Simulation summary

At the r2SCAN meta-GGA level, Tl$_{4}$Pa$_{3}$SbO$_{12}$ (Im$\bar{3}$m, No. 229) shows an electric field gradient V$_{zz}$ at Tl of -3.77 ×10²¹ V/m², an EFG asymmetry (Tl) of 0.00, an electric field gradient V$_{zz}$ at Pa of 19.3 ×10²¹ V/m², an EFG asymmetry (Pa) of 0.00 and an electric field gradient V$_{zz}$ at Sb of 0.00 ×10²¹ V/m². According to r2SCAN meta-GGA, Sc6C2O (C2/m) has an electric field gradient V$_{zz}$ at C of 0.67 ×10²¹ V/m², an EFG asymmetry (C) of 0.43, an electric field gradient V$_{zz}$ at O of -1.28 ×10²¹ V/m², an EFG asymmetry (O) of 0.15, a magnitude of the O quadrupole coupling constant of 0.795 MHz and a max. NQR freq. (O) of 0.237 MHz. At the r2SCAN meta-GGA level, Tl$_{2}$Ra$_{3}$O$_{6}$ (I4/mmm, No. 139) shows an electric field gradient V$_{zz}$ at Tl of 3.98 ×10²¹ V/m² and an EFG asymmetry (Tl) of 0.00. According to r2SCAN meta-GGA, BaPd$_{3}$Rh$_{4}$O$_{12}$ (Im$\bar{3}$, No. 204) has an electric field gradient V$_{zz}$ at Ba of 0.00 ×10²¹ V/m², an electric field gradient V$_{zz}$ at Rh of 3.44 ×10²¹ V/m², an EFG asymmetry (Rh) of 0.00, an electric field gradient V$_{zz}$ at O of -10.5 ×10²¹ V/m², an EFG asymmetry (O) of 0.47 and a magnitude of the O quadrupole coupling constant of 6.48 MHz. According to r2SCAN+U, T′-phase Eu$_{2}$CuO$_{4}$ has an electric field gradient V$_{zz}$ at Cu of -5.22 ×10²¹ V/m², an EFG asymmetry (Cu) of 0.00, a magnitude of the Cu quadrupole coupling constant of 27.8 MHz and a max. NQR freq. (Cu) of 13.9 MHz. According to r2SCAN+rVV10, Rb$_{2}$SnI$_{6}$ (rubidium hexaiodostannate(IV)) (Fm$\bar{3}$m, No. 225) has an electric field gradient V$_{zz}$ at Rb of 0.00 ×10²¹ V/m², an electric field gradient V$_{zz}$ at Sn of 0.00 ×10²¹ V/m², an electric field gradient V$_{zz}$ at I of 55.1 ×10²¹ V/m², an EFG asymmetry (I) of 0.00, a magnitude of the I quadrupole coupling constant of 917 MHz and a max. NQR freq. (I) of 275 MHz. According to r2SCAN meta-GGA, Zr2PdSb (P21/m) has an electric field gradient V$_{zz}$ at Pd of -5.12 ×10²¹ V/m², an EFG asymmetry (Pd) of 0.54, a magnitude of the Pd quadrupole coupling constant of 81.6 MHz, a max. NQR freq. (Pd) of 23.3 MHz, an electric field gradient V$_{zz}$ at Sb of -4.15 ×10²¹ V/m² and an EFG asymmetry (Sb) of 0.66. At the r2SCAN meta-GGA level, Y2Ni4ZnGe3 (P-4m2) shows an electric field gradient V$_{zz}$ at Y of 2.37 ×10²¹ V/m², an EFG asymmetry (Y) of 0.64, an electric field gradient V$_{zz}$ at Zn of -1.28 ×10²¹ V/m², an EFG asymmetry (Zn) of 0.00, a magnitude of the Zn quadrupole coupling constant of 3.77 MHz and a max. NQR freq. (Zn) of 1.13 MHz. According to r2SCAN meta-GGA, ZnSeO$_{3}$ (zinc selenite) (Pbca, No. 61) has an electric field gradient V$_{zz}$ at Zn of -3.60 ×10²¹ V/m², an EFG asymmetry (Zn) of 0.68, a magnitude of the Zn quadrupole coupling constant of 10.6 MHz, a max. NQR freq. (Zn) of 2.96 MHz, an electric field gradient V$_{zz}$ at Se of -36.2 ×10²¹ V/m² and an EFG asymmetry (Se) of 0.12. At the r2SCAN meta-GGA level, Ba$_{3}$In$_{3}$Ga (C2/m, No. 12) shows an electric field gradient V$_{zz}$ at Ga of 2.87 ×10²¹ V/m², an EFG asymmetry (Ga) of 0.72, a magnitude of the Ga quadrupole coupling constant of 11.8 MHz and a max. NQR freq. (Ga) of 6.41 MHz. At the r2SCAN meta-GGA level, BaNiN$_{3}$ (C2/m, No. 12) shows an electric field gradient V$_{zz}$ at Ba of -6.69 ×10²¹ V/m², an EFG asymmetry (Ba) of 0.19, a magnitude of the Ba quadrupole coupling constant of 38.2 MHz, a max. NQR freq. (Ba) of 19.2 MHz, an electric field gradient V$_{zz}$ at Ni of 6.76 ×10²¹ V/m² and an EFG asymmetry (Ni) of 0.46. According to r2SCAN+rVV10, PbMgSnBr$_{6}$ (P4$_{2}$nm, No. 102) has an electric field gradient V$_{zz}$ at Sn of -2.25 ×10²¹ V/m² and an EFG asymmetry (Sn) of 0.53. At the r2SCAN meta-GGA level, PdIn$_{2}$ (Fddd, No. 70) shows an electric field gradient V$_{zz}$ at Pd of -5.49 ×10²¹ V/m², an EFG asymmetry (Pd) of 0.06, a magnitude of the Pd quadrupole coupling constant of 87.6 MHz and a max. NQR freq. (Pd) of 26.3 MHz. At the r2SCAN meta-GGA level, Ca2BiScO6 (P21/c) shows an electric field gradient V$_{zz}$ at Ca of -2.70 ×10²¹ V/m², an EFG asymmetry (Ca) of 0.41, a magnitude of the Ca quadrupole coupling constant of 2.67 MHz, a max. NQR freq. (Ca) of 0.562 MHz, an electric field gradient V$_{zz}$ at Bi of 5.01 ×10²¹ V/m² and an EFG asymmetry (Bi) of 0.88. According to r2SCAN meta-GGA, K$_{2}$HgCl$_{2}$F$_{2}$ (Pbam, No. 55) has an electric field gradient V$_{zz}$ at K of -1.09 ×10²¹ V/m², an EFG asymmetry (K) of 0.72, a magnitude of the K quadrupole coupling constant of 1.59 MHz, a max. NQR freq. (K) of 0.859 MHz, an electric field gradient V$_{zz}$ at Cl of -8.01 ×10²¹ V/m² and an EFG asymmetry (Cl) of 0.09. According to r2SCAN+U, Cs$_{2}$Mn$_{3}$InF$_{12}$ (R$\bar{3}$m, No. 166) has an electric field gradient V$_{zz}$ at Cs of 0.00 ×10²¹ V/m², an electric field gradient V$_{zz}$ at Mn of -0.83 ×10²¹ V/m², an EFG asymmetry (Mn) of 0.69, a magnitude of the Mn quadrupole coupling constant of 6.59 MHz, a max. NQR freq. (Mn) of 1.83 MHz and an electric field gradient V$_{zz}$ at In of 3.74 ×10²¹ V/m². At the r2SCAN+U level, SrCr$_{3}$Ti$_{4}$O$_{12}$ (Im$\bar{3}$, No. 204) shows an electric field gradient V$_{zz}$ at Sr of 0.00 ×10²¹ V/m², an electric field gradient V$_{zz}$ at Cr of 1.34 ×10²¹ V/m², an EFG asymmetry (Cr) of 0.35, a magnitude of the Cr quadrupole coupling constant of 4.87 MHz, a max. NQR freq. (Cr) of 2.48 MHz and an electric field gradient V$_{zz}$ at Ti of -0.54 ×10²¹ V/m². According to r2SCAN meta-GGA, PdGaSb (P4$_{2}$/mmc, No. 131) has an electric field gradient V$_{zz}$ at Pd of 1.14 ×10²¹ V/m², an EFG asymmetry (Pd) of 0.23, a magnitude of the Pd quadrupole coupling constant of 18.2 MHz, a max. NQR freq. (Pd) of 5.41 MHz, an electric field gradient V$_{zz}$ at Ga of -2.41 ×10²¹ V/m² and an EFG asymmetry (Ga) of 0.00. According to r2SCAN meta-GGA, Ca$_{2}$PdAg (P2$_{1}$/m, No. 11) has an electric field gradient V$_{zz}$ at Pd of 3.71 ×10²¹ V/m², an EFG asymmetry (Pd) of 0.44, a magnitude of the Pd quadrupole coupling constant of 59.3 MHz, a max. NQR freq. (Pd) of 17.2 MHz, an electric field gradient V$_{zz}$ at Ag of 6.18 ×10²¹ V/m² and an EFG asymmetry (Ag) of 0.81. According to r2SCAN meta-GGA, HfTiZn3 (Cmcm) has an electric field gradient V$_{zz}$ at Hf of -30.7 ×10²¹ V/m², an EFG asymmetry (Hf) of 0.17, a magnitude of the Hf quadrupole coupling constant of 2498 MHz, a max. NQR freq. (Hf) of 534 MHz, an electric field gradient V$_{zz}$ at Ti of -2.21 ×10²¹ V/m² and an EFG asymmetry (Ti) of 0.58. At the r2SCAN meta-GGA level, Ba$_{2}$LaCu$_{5}$S$_{6}$ (C2/m, No. 12) shows an electric field gradient V$_{zz}$ at Ba of -1.65 ×10²¹ V/m², an EFG asymmetry (Ba) of 0.36, a magnitude of the Ba quadrupole coupling constant of 9.41 MHz, a max. NQR freq. (Ba) of 4.81 MHz, an electric field gradient V$_{zz}$ at La of 3.28 ×10²¹ V/m² and an EFG asymmetry (La) of 0.10. According to r2SCAN+rVV10, Cs$_{2}$PdPo$_{2}$ (Immm, No. 71) has an electric field gradient V$_{zz}$ at Cs of 7.84 ×10²¹ V/m², an EFG asymmetry (Cs) of 0.56, a magnitude of the Cs quadrupole coupling constant of 0.650 MHz, a max. NQR freq. (Cs) of 0.135 MHz, an electric field gradient V$_{zz}$ at Po of -70.6 ×10²¹ V/m² and an EFG asymmetry (Po) of 0.09. At the r2SCAN meta-GGA level, Na8CmSi6O18 (R-3m) shows an electric field gradient V$_{zz}$ at Si of -4.47 ×10²¹ V/m² and an EFG asymmetry (Si) of 0.55. At the r2SCAN meta-GGA level, Ca2Pt3GaSi4 (P-4m2) shows an electric field gradient V$_{zz}$ at Ca of 1.50 ×10²¹ V/m², an EFG asymmetry (Ca) of 0.40, a magnitude of the Ca quadrupole coupling constant of 1.48 MHz, a max. NQR freq. (Ca) of 0.311 MHz, an electric field gradient V$_{zz}$ at Ga of -6.17 ×10²¹ V/m² and an EFG asymmetry (Ga) of 0.00.